DFT results

| compound | symmetry | functional | remark | formation energy [eV per atom] |
|---|---|---|---|---|
| tetragonal K2HgSnCl6 | P4/mmm | GGA-PBE | - | -1.25 |
| orthorhombic NbRu | Cmmm | r²SCAN | - | -0.10 |
| Pb2ZrSiO6 | P4mm | GGA-PBE | doubtful: it includes the strain energy of another functional's geometry | -2.09 |
| trigonal InAlNAs | P3m1 | PET-OMAD-S (machine-learned potential) | - | -0.15 |